{"compound": "(100) surface of Si₀.₅Ge₀.₅ in the 2×1 reconstruction with one H at each end of every dimer", "system": "etch step (*Ge)2(*GeH)SiH + HCl(g) → (*Ge)(*GeH)SiHCl + *GeH (HCl breaking the Si-Ge back bond), at the Si that starts bonded to H at 1.49, Ge at 2.38, Ge at 2.39 and Ge at 2.45 Å, whose 2.38 Å bond breaks, 1.22 nm² cell", "method": "r2SCAN+rVV10", "remark": "one random arrangement of the alloy", "d(Si–Cl) of the new bond in the product [angstrom]": 2.08, "d(Ge–H) of the new bond in the product [angstrom]": 1.54}